First-principles data

- adsorbate-free Si(001)-(2x1), band of the Ge-Si stretch of SiH bonded to two Cl and Ge (mixed with the skeletal bend at SiH bonded to two Cl and Ge; one mode per cell) at the reacting site after the step SiH2Cl2(g) → SiHCl2* + H* (at the two atoms of one dimer (bare Ge and bare Ge)), cell area 2.4 nm²: r²SCAN+rVV10 (remark: the product may have lower forms) d_avg of the bonds involved in the stretching mode 2.357 Å, longitudinal Cartesian force constant between the bonded atoms 9.3 eV/Å², relative contribution of the named vibration to the band 64 %
- OH-terminated amorphous SiO₂ (4.1 OH nm⁻²), band of the C-H stretch of CH3 bonded to N (one mode per cell) at the reacting site after the step O-H* + SiMe3(NMe2) → O-SiMe2(NMe2)* + CH4, cell area 1.5 nm²: rev-vdW-DF2 (remark: one small patch, and a learned potential made the glass; the product may have lower forms) d_avg of the bonds involved in the stretching mode 1.104 Å
- hydroxylated α-Al₂O₃(1-102) with terminal and bridging OH densities of 4.1 and 4.1 nm⁻², band of the Al-O stretch of OH bonded to Al (mixed with the motion of the slab's own bonds; 5 modes per cell), cell area 1.2 nm²: PBEsol d_avg of the bonds involved in the stretching mode 1.811 Å
- otherwise H-covered Ge(110), band of the Ge-H stretch of GeH bonded to three Ge (2 modes per cell) at the reacting site before the step H2S(g) → SH* + H* (at two bonded surface atoms (bare Ge and bare Ge)), 1.4 nm² cell: r²SCAN+rVV10 d_avg of the bonds involved in the stretching mode 1.547 Å, longitudinal Cartesian force constant between the bonded atoms 14.5 eV/Å²
- β-Si₃N₄(0001) with NH₂ and NH coverages of 6.0 and 6.0 nm⁻², band of the N-H stretch of hydrogen-bonded NH bonded to two Si (mixed with the antisymmetric C-H stretch of CH2 bonded to C and Si; the lower in wavenumber of 2 such; 2 modes per cell) at the reacting site after the step N-H* + Si(nPr)Cl3 → N-Si(nPr)Cl2* + HCl, cell area 1.5 nm²: r²SCAN+rVV10 (remark: the product may have lower forms) d_avg of the bonds involved in the stretching mode 1.040 Å, longitudinal Cartesian force constant between the bonded atoms 30.7 eV/Å², relative contribution of the named vibration to the band 48 %, H···N H-bond distance 1.82 Å
- hydroxylated monoclinic HfO₂(001) slab carrying 7.6 bridging OH groups per square nanometer, band of the O-H stretch of weakly hydrogen-bonded OH bonded to two Hf (2 modes per cell) at the reacting site after the step O-H* + HfCl4 → O-HfCl3* + HCl, cell area 1.1 nm²: PBEsol (remark: the product may have lower forms) d_avg of the bonds involved in the stretching mode 0.977 Å
- clean GaN(10-10), band of the antisymmetric Ga-N stretch of NH bonded to three Ga (mixed with the skeletal bend at NH bonded to three Ga; 2 modes per cell) at the reacting site after the step H2O(g) → OH* + H* (at two bonded surface atoms (bare Ga and bare N)), cell area 1.3 nm²: r²SCAN+rVV10 (remark: the product may have lower forms) d_avg of the bonds involved in the stretching mode 1.945 Å, longitudinal Cartesian force constant between the bonded atoms 8.9 eV/Å²